DFT results

GdO₂ in #12, (010) slab, 5.8 Å thick film
functional: HISS
calculated energy gap: 4.33 eV

B2 VRu in Pm-3m, (110) surface, 12.6 Å film
functional: GGA-PBEsol
calculated energy gap: 0.00 eV
measured: bulk VRu (CsCl type, Pm-3m): band gap = 0 eV (a metal, no gap)

Hg₃ZnSe₂Te₂ in #160, (112̄0) slab, 6.6 Å thick film
functional: HISS
calculated energy gap: 1.87 eV

Mg₃S₂Se in #71, (100) slab, 9.3 Å thick film
functional: WC
calculated energy gap: 1.23 eV

LiYF4 in I41/a, (101) surface, 9.3 Å film
functional: HISS
remark: doubtful: the cell's symmetry or starting geometry may have kept it from a lower structure
calculated energy gap: 9.37 eV
measured: bulk LiYF4 (scheelite, I41/a): band gap = 10.0 eV

Cu5Sb in C2/m, (010) surface, 7.5 Å film
functional: DFT-LDA
calculated energy gap: 0.00 eV

Hg₂Zn₆S₆TeSe in #6
functional: HSE06 hybrid DFT
calculated energy gap: 0.38 eV

ZrTaN₃ in #62, (100) slab, 8.6 Å thick film
functional: EV93
calculated energy gap: 0.84 eV

RhNi3 in I4/mmm
functional: HSE06 hybrid DFT
calculated energy gap: 0.00 eV

Y₃ScAl₄ in #123, (110) slab, 7.4 Å thick film
functional: r2SCAN meta-GGA
calculated energy gap: 0.00 eV

MnFe₃ in #123
functional: GGA-PBEsol
calculated energy gap: 0.00 eV

Y₇Pd₂S₂ in #44, (010) slab, 14.9 Å thick film
functional: HSE06 hybrid DFT
calculated energy gap: 0.00 eV

In₄Bi in #12, (001) slab, 5.5 Å thick film
functional: GGA-PBEsol
calculated energy gap: 0.00 eV

Pd₂Cu₂Sn in #12, (010) slab, 8.0 Å thick film
functional: r2SCAN meta-GGA
calculated energy gap: 0.00 eV

Fr₂SbAs₂ in #12
functional: LAK
calculated energy gap: 0.65 eV

Ba₂HgSbBi in #36
functional: HISS
calculated energy gap: 0.39 eV